Simulation summary

r2SCAN + spin-orbit coupling run on SnAg₂Se₂S (Cmc2₁), mobile holes (h⁺) (remark: The undoped crystal's own electrons and holes change the coefficient by 10 μV/K or more up to 10¹⁸ per cm³ at 300 K, up to 10¹⁹ at 600 K and up to 10²⁰ at 900 K, and the second set's often at heavier doping and lower temperature too. Those values, of which some even have their sign reversed, hang on the gap, and on giving electrons and holes the same relaxation time. r2SCAN usually makes a gap too narrow. HSE06 gives these bands a gap of 0.80 eV) finished: Seebeck coefficient S at T = 900 K and doping concentration 1e+18 cm⁻³ = -124 μV/K, Seebeck coefficient S at T = 900 K and doping concentration 1e+19 cm⁻³ = -63 μV/K, Seebeck coefficient S at T = 900 K and doping concentration 1e+20 cm⁻³ = 288 μV/K, Seebeck coefficient S at T = 900 K and doping concentration 1e+21 cm⁻³ = 161 μV/K
HSE06 + spin-orbit coupling run on CuGaGeS4 (I-4), electrons finished: Seebeck coefficient S at T = 900 K and doping concentration 1e+18 cm⁻³ = -643 μV/K, Seebeck coefficient S at T = 900 K and doping concentration 1e+19 cm⁻³ = -446 μV/K, Seebeck coefficient S at T = 900 K and doping concentration 1e+20 cm⁻³ = -259 μV/K, Seebeck coefficient S at T = 900 K and doping concentration 1e+21 cm⁻³ = -118 μV/K
HSE06 + spin-orbit coupling run on Ba₃P₄O₁₃ (P-1), n-type carriers finished: Seebeck coefficient S at T = 900 K and doping concentration 1e+18 cm⁻³ = -546 μV/K, Seebeck coefficient S at T = 900 K and doping concentration 1e+19 cm⁻³ = -349 μV/K, Seebeck coefficient S at T = 900 K and doping concentration 1e+20 cm⁻³ = -164 μV/K
r2SCAN + spin-orbit coupling run on HgCu₂SiTe₂S₂ (C2), n-type carriers (remark: The undoped crystal's own electrons and holes change the coefficient by 10 μV/K or more up to 10¹⁸ per cm³ at 600 K and up to 10¹⁹ at 900 K, and the second set's often at heavier doping and lower temperature too. Those values hang on the gap, and on giving electrons and holes the same relaxation time. r2SCAN usually makes a gap too narrow. HSE06 gives these bands a gap of 0.96 eV) finished: Seebeck coefficient S at T = 900 K and doping concentration 1e+18 cm⁻³ = -190 μV/K, Seebeck coefficient S at T = 900 K and doping concentration 1e+19 cm⁻³ = -272 μV/K, Seebeck coefficient S at T = 900 K and doping concentration 1e+20 cm⁻³ = -172 μV/K
r2SCAN + spin-orbit coupling run on BiZnBa₂As (P2₁/m), n-type carriers (remark: The undoped crystal's own electrons and holes change the coefficient by 10 μV/K or more up to 10¹⁹ per cm³ at 600 K and up to 10²⁰ at 900 K, and the second set's often at heavier doping and lower temperature too. Those values, of which some even have their sign reversed, hang on the gap, and on giving electrons and holes the same relaxation time. r2SCAN usually makes a gap too narrow. HSE06 gives these bands a gap of 0.57 eV) finished: Seebeck coefficient S at T = 900 K and doping concentration 1e+18 cm⁻³ = 68 μV/K, Seebeck coefficient S at T = 900 K and doping concentration 1e+19 cm⁻³ = -95 μV/K, Seebeck coefficient S at T = 900 K and doping concentration 1e+20 cm⁻³ = -299 μV/K, Seebeck coefficient S at T = 900 K and doping concentration 1e+21 cm⁻³ = -132 μV/K
HSE06 + spin-orbit coupling run on α-BeBr₂, mobile holes (h⁺) finished: Seebeck coefficient S at T = 900 K and doping concentration 1e+18 cm⁻³ = 817 μV/K, Seebeck coefficient S at T = 900 K and doping concentration 1e+19 cm⁻³ = 619 μV/K, Seebeck coefficient S at T = 900 K and doping concentration 1e+20 cm⁻³ = 421 μV/K, Seebeck coefficient S at T = 900 K and doping concentration 1e+21 cm⁻³ = 224 μV/K
r2SCAN + spin-orbit coupling run on C₇H₇LaN₂O₈ (P-1), n-type carriers (remark: The electrons are so heavy that they may hop rather than move in bands, which the calculation assumes) finished: Seebeck coefficient S at T = 900 K and doping concentration 1e+18 cm⁻³ = -739 μV/K, Seebeck coefficient S at T = 900 K and doping concentration 1e+19 cm⁻³ = -540 μV/K, Seebeck coefficient S at T = 900 K and doping concentration 1e+20 cm⁻³ = -341 μV/K, Seebeck coefficient S at T = 900 K and doping concentration 1e+21 cm⁻³ = -132 μV/K
r2SCAN + spin-orbit coupling run on ZrBaO₃ (I4/mcm), n-type carriers finished: Seebeck coefficient S at T = 900 K and doping concentration 1e+18 cm⁻³ = -698 μV/K, Seebeck coefficient S at T = 900 K and doping concentration 1e+19 cm⁻³ = -500 μV/K, Seebeck coefficient S at T = 900 K and doping concentration 1e+20 cm⁻³ = -306 μV/K, Seebeck coefficient S at T = 900 K and doping concentration 1e+21 cm⁻³ = -136 μV/K
r2SCAN + spin-orbit coupling run on AuNa₂Sb (Cmcm), mobile holes (h⁺) (remark: The undoped crystal's own electrons and holes change the coefficient by 10 μV/K or more up to 10¹⁹ per cm³ at 600 K and up to 10¹⁹ at 900 K, and the second set's often at heavier doping and lower temperature too. Those values, of which some even have their sign reversed, hang on the gap, and on giving electrons and holes the same relaxation time. r2SCAN usually makes a gap too narrow. HSE06 gives these bands a gap of 0.53 eV) finished: Seebeck coefficient S at T = 900 K and doping concentration 1e+18 cm⁻³ = -34 μV/K, Seebeck coefficient S at T = 900 K and doping concentration 1e+19 cm⁻³ = 140 μV/K, Seebeck coefficient S at T = 900 K and doping concentration 1e+20 cm⁻³ = 264 μV/K, Seebeck coefficient S at T = 900 K and doping concentration 1e+21 cm⁻³ = 112 μV/K
HSE06 + spin-orbit coupling run on AsSe₂ (C2), mobile holes (h⁺) finished: Seebeck coefficient S at T = 900 K and doping concentration 1e+18 cm⁻³ = 665 μV/K, Seebeck coefficient S at T = 900 K and doping concentration 1e+19 cm⁻³ = 467 μV/K, Seebeck coefficient S at T = 900 K and doping concentration 1e+20 cm⁻³ = 272 μV/K, Seebeck coefficient S at T = 900 K and doping concentration 1e+21 cm⁻³ = 104 μV/K
HSE06 + spin-orbit coupling run on BiSrO₃ (P2₁/c), mobile holes (h⁺) finished: Seebeck coefficient S at T = 900 K and doping concentration 1e+18 cm⁻³ = 638 μV/K, Seebeck coefficient S at T = 900 K and doping concentration 1e+19 cm⁻³ = 540 μV/K, Seebeck coefficient S at T = 900 K and doping concentration 1e+20 cm⁻³ = 343 μV/K, Seebeck coefficient S at T = 900 K and doping concentration 1e+21 cm⁻³ = 147 μV/K
r2SCAN + spin-orbit coupling run on MgNaBO₃ (C2/c), mobile holes (h⁺) finished: Seebeck coefficient S at T = 900 K and doping concentration 1e+18 cm⁻³ = 778 μV/K, Seebeck coefficient S at T = 900 K and doping concentration 1e+19 cm⁻³ = 580 μV/K, Seebeck coefficient S at T = 900 K and doping concentration 1e+20 cm⁻³ = 382 μV/K, Seebeck coefficient S at T = 900 K and doping concentration 1e+21 cm⁻³ = 192 μV/K
r2SCAN + spin-orbit coupling run on Hg2CdSe3 (Cc), electrons (remark: The undoped crystal's own electrons and holes change the coefficient by 10 μV/K or more up to 10¹⁸ per cm³ at 300 K, up to 10¹⁸ at 600 K and up to 10¹⁹ at 900 K, and the second set's often at heavier doping and lower temperature too. Those values hang on the gap, and on giving electrons and holes the same relaxation time. r2SCAN can close a real gap) finished: Seebeck coefficient S at T = 900 K and doping concentration 1e+18 cm⁻³ = -61 μV/K, Seebeck coefficient S at T = 900 K and doping concentration 1e+19 cm⁻³ = -82 μV/K
HSE06 + spin-orbit coupling run on Sn₂Cd₂Sb₃As (C2), n-type carriers finished: Seebeck coefficient S at T = 900 K and doping concentration 1e+18 cm⁻³ = -84 μV/K, Seebeck coefficient S at T = 900 K and doping concentration 1e+19 cm⁻³ = -121 μV/K
r2SCAN + spin-orbit coupling run on BeAg₂GeSe₄ (I-4), n-type carriers finished: Seebeck coefficient S at T = 900 K and doping concentration 1e+18 cm⁻³ = -468 μV/K, Seebeck coefficient S at T = 900 K and doping concentration 1e+19 cm⁻³ = -286 μV/K, Seebeck coefficient S at T = 900 K and doping concentration 1e+20 cm⁻³ = -164 μV/K, Seebeck coefficient S at T = 900 K and doping concentration 1e+21 cm⁻³ = -72 μV/K
HSE06 + spin-orbit coupling run on tetragonal TiMg₂O₄, mobile holes (h⁺) finished: Seebeck coefficient S at T = 900 K and doping concentration 1e+18 cm⁻³ = 868 μV/K, Seebeck coefficient S at T = 900 K and doping concentration 1e+19 cm⁻³ = 670 μV/K, Seebeck coefficient S at T = 900 K and doping concentration 1e+20 cm⁻³ = 472 μV/K, Seebeck coefficient S at T = 900 K and doping concentration 1e+21 cm⁻³ = 274 μV/K
HSE06 + spin-orbit coupling run on Ba2SrUO6 (P21/c), electrons (remark: The electrons are so heavy that they may hop rather than move in bands, which the calculation assumes) finished: Seebeck coefficient S at T = 900 K and doping concentration 1e+18 cm⁻³ = -806 μV/K, Seebeck coefficient S at T = 900 K and doping concentration 1e+19 cm⁻³ = -608 μV/K, Seebeck coefficient S at T = 900 K and doping concentration 1e+20 cm⁻³ = -409 μV/K, Seebeck coefficient S at T = 900 K and doping concentration 1e+21 cm⁻³ = -204 μV/K
r2SCAN + spin-orbit coupling run on Ba₉Ge₄O (I4/m), n-type carriers (remark: The undoped crystal's own electrons and holes change the coefficient by 10 μV/K or more up to 10¹⁹ per cm³ at 600 K and up to 10²⁰ at 900 K, and the second set's often at heavier doping and lower temperature too. Those values hang on the gap, and on giving electrons and holes the same relaxation time. r2SCAN usually makes a gap too narrow. HSE06 gives these bands a gap of 0.39 eV) finished: Seebeck coefficient S at T = 900 K and doping concentration 1e+18 cm⁻³ = -161 μV/K, Seebeck coefficient S at T = 900 K and doping concentration 1e+19 cm⁻³ = -178 μV/K, Seebeck coefficient S at T = 900 K and doping concentration 1e+20 cm⁻³ = -208 μV/K, Seebeck coefficient S at T = 900 K and doping concentration 1e+21 cm⁻³ = -85 μV/K
r2SCAN + spin-orbit coupling run on PtCa₆O₈ (Fm-3m), mobile holes (h⁺) finished: Seebeck coefficient S at T = 900 K and doping concentration 1e+18 cm⁻³ = 790 μV/K, Seebeck coefficient S at T = 900 K and doping concentration 1e+19 cm⁻³ = 592 μV/K, Seebeck coefficient S at T = 900 K and doping concentration 1e+20 cm⁻³ = 393 μV/K, Seebeck coefficient S at T = 900 K and doping concentration 1e+21 cm⁻³ = 189 μV/K
r2SCAN + spin-orbit coupling run on ZrS₂O₈ (Pnma), mobile holes (h⁺) (remark: The holes are so heavy that they may hop rather than move in bands, which the calculation assumes) finished: Seebeck coefficient S at T = 900 K and doping concentration 1e+18 cm⁻³ = 868 μV/K, Seebeck coefficient S at T = 900 K and doping concentration 1e+19 cm⁻³ = 670 μV/K, Seebeck coefficient S at T = 900 K and doping concentration 1e+20 cm⁻³ = 472 μV/K, Seebeck coefficient S at T = 900 K and doping concentration 1e+21 cm⁻³ = 273 μV/K
r2SCAN + spin-orbit coupling run on CuCoZrS4 (Imma), holes (remark: The undoped crystal's own electrons and holes change the coefficient by 10 μV/K or more up to 10¹⁸ per cm³ at 300 K, up to 10²⁰ at 600 K and up to 10²⁰ at 900 K, and the second set's often at heavier doping and lower temperature too. Those values, of which some even have their sign reversed, hang on the gap, and on giving electrons and holes the same relaxation time. r2SCAN usually makes a gap too narrow) finished: Seebeck coefficient S at T = 900 K and doping concentration 1e+18 cm⁻³ = -34 μV/K, Seebeck coefficient S at T = 900 K and doping concentration 1e+19 cm⁻³ = -15 μV/K, Seebeck coefficient S at T = 900 K and doping concentration 1e+20 cm⁻³ = 140 μV/K, Seebeck coefficient S at T = 900 K and doping concentration 1e+21 cm⁻³ = 154 μV/K
HSE06 + spin-orbit coupling run on yavapaiite-type BaGeP₂O₈, n-type carriers finished: Seebeck coefficient S at T = 900 K and doping concentration 1e+18 cm⁻³ = -627 μV/K, Seebeck coefficient S at T = 900 K and doping concentration 1e+19 cm⁻³ = -430 μV/K, Seebeck coefficient S at T = 900 K and doping concentration 1e+20 cm⁻³ = -248 μV/K, Seebeck coefficient S at T = 900 K and doping concentration 1e+21 cm⁻³ = -117 μV/K
HSE06 + spin-orbit coupling run on Mg3Al2N4 (C2/c), holes finished: Seebeck coefficient S at T = 900 K and doping concentration 1e+18 cm⁻³ = 784 μV/K, Seebeck coefficient S at T = 900 K and doping concentration 1e+19 cm⁻³ = 585 μV/K, Seebeck coefficient S at T = 900 K and doping concentration 1e+20 cm⁻³ = 388 μV/K, Seebeck coefficient S at T = 900 K and doping concentration 1e+21 cm⁻³ = 196 μV/K
HSE06 + spin-orbit coupling run on BaTa2O6 (Pbam), electrons finished: Seebeck coefficient S at T = 900 K and doping concentration 1e+18 cm⁻³ = -725 μV/K, Seebeck coefficient S at T = 900 K and doping concentration 1e+19 cm⁻³ = -527 μV/K, Seebeck coefficient S at T = 900 K and doping concentration 1e+20 cm⁻³ = -330 μV/K, Seebeck coefficient S at T = 900 K and doping concentration 1e+21 cm⁻³ = -148 μV/K
HSE06 + spin-orbit coupling run on NbInSrBaO₆ (F-43m), n-type carriers finished: Seebeck coefficient S at T = 900 K and doping concentration 1e+18 cm⁻³ = -864 μV/K, Seebeck coefficient S at T = 900 K and doping concentration 1e+19 cm⁻³ = -666 μV/K, Seebeck coefficient S at T = 900 K and doping concentration 1e+20 cm⁻³ = -468 μV/K, Seebeck coefficient S at T = 900 K and doping concentration 1e+21 cm⁻³ = -270 μV/K
HSE06 + spin-orbit coupling run on orthorhombic perovskite HfSrO₃ (Pnma), mobile holes (h⁺) finished: Seebeck coefficient S at T = 900 K and doping concentration 1e+18 cm⁻³ = 900 μV/K, Seebeck coefficient S at T = 900 K and doping concentration 1e+19 cm⁻³ = 702 μV/K, Seebeck coefficient S at T = 900 K and doping concentration 1e+20 cm⁻³ = 504 μV/K, Seebeck coefficient S at T = 900 K and doping concentration 1e+21 cm⁻³ = 306 μV/K
HSE06 + spin-orbit coupling run on TaAgRb₂S₄ (Fddd), n-type carriers finished: Seebeck coefficient S at T = 900 K and doping concentration 1e+18 cm⁻³ = -781 μV/K, Seebeck coefficient S at T = 900 K and doping concentration 1e+19 cm⁻³ = -583 μV/K, Seebeck coefficient S at T = 900 K and doping concentration 1e+20 cm⁻³ = -384 μV/K, Seebeck coefficient S at T = 900 K and doping concentration 1e+21 cm⁻³ = -184 μV/K
HSE06 + spin-orbit coupling run on Al2(CN2)3 (R-3c), holes finished: Seebeck coefficient S at T = 900 K and doping concentration 1e+18 cm⁻³ = 821 μV/K, Seebeck coefficient S at T = 900 K and doping concentration 1e+19 cm⁻³ = 622 μV/K, Seebeck coefficient S at T = 900 K and doping concentration 1e+20 cm⁻³ = 424 μV/K, Seebeck coefficient S at T = 900 K and doping concentration 1e+21 cm⁻³ = 227 μV/K
r2SCAN + spin-orbit coupling run on Ta₂Mg₃O₈ (C2/c), n-type carriers (remark: The electrons are so heavy that they may hop rather than move in bands, which the calculation assumes) finished: Seebeck coefficient S at T = 900 K and doping concentration 1e+18 cm⁻³ = -857 μV/K, Seebeck coefficient S at T = 900 K and doping concentration 1e+19 cm⁻³ = -658 μV/K, Seebeck coefficient S at T = 900 K and doping concentration 1e+20 cm⁻³ = -460 μV/K, Seebeck coefficient S at T = 900 K and doping concentration 1e+21 cm⁻³ = -262 μV/K
HSE06 + spin-orbit coupling run on Ca2ZnO3 (Cmc21), electrons finished: Seebeck coefficient S at T = 900 K and doping concentration 1e+18 cm⁻³ = -525 μV/K, Seebeck coefficient S at T = 900 K and doping concentration 1e+19 cm⁻³ = -328 μV/K, Seebeck coefficient S at T = 900 K and doping concentration 1e+20 cm⁻³ = -148 μV/K
r2SCAN + spin-orbit coupling run on ordered In₁.₅Ga₀.₅O₃ (Ia-3), mobile holes (h⁺) finished: Seebeck coefficient S at T = 900 K and doping concentration 1e+18 cm⁻³ = 870 μV/K, Seebeck coefficient S at T = 900 K and doping concentration 1e+19 cm⁻³ = 672 μV/K, Seebeck coefficient S at T = 900 K and doping concentration 1e+20 cm⁻³ = 474 μV/K, Seebeck coefficient S at T = 900 K and doping concentration 1e+21 cm⁻³ = 276 μV/K
HSE06 + spin-orbit coupling run on SnICl (Pnma), n-type carriers finished: Seebeck coefficient S at T = 900 K and doping concentration 1e+18 cm⁻³ = -668 μV/K, Seebeck coefficient S at T = 900 K and doping concentration 1e+19 cm⁻³ = -470 μV/K, Seebeck coefficient S at T = 900 K and doping concentration 1e+20 cm⁻³ = -276 μV/K, Seebeck coefficient S at T = 900 K and doping concentration 1e+21 cm⁻³ = -110 μV/K